DFT results

* CaMg2Pt (Cmcm): PBE density 5.12 g/cm³, energy above competing phases -12 meV/atom, cohesive energy 3.26 eV/atom, states at Fermi level 0.58 per eV per atom
* CdS2O7 (Pa-3), no spin: r2SCAN calculated band gap 4.66 eV
* La2Th2GeS5 (Pmn21): PBE magnetic moment 0.00 μB per atom
* MnHPO4·H2O (Ama2): PBEsol largest atomic moment 4.04 μB, magnetisation 0.00 T, lead of parallel spins over the best other order -32 meV per magnetic atom
* Ca2CuZn2SbAs2 (P63/mmc): HSE06 formation energy -0.76 eV per atom
* TlW2O6 (Ima2): r2SCAN density 8.08 g/cm³, cohesive energy 5.97 eV/atom, states at Fermi level 0.262 per eV per atom
* weberite-type Na2ZnAlF7: HSE06 calculated band gap 7.37 eV
* ordered LiI0.5Br0.5 (R3): PBE bulk modulus 7 GPa
* SrInSiH (P3m1): r2SCANh volume 21.4 Å³ per atom
* VO (P63/mmc): r2SCAN magnetic moment 0.00 μB per atom
* Gd4O5Se (P-3m1): PBE volume 16.3 Å³ per atom
* ScMgTl (P63/mmc): r2SCAN (remark: the magnetic order is undecided) magnetic moment 0.00 μB per atom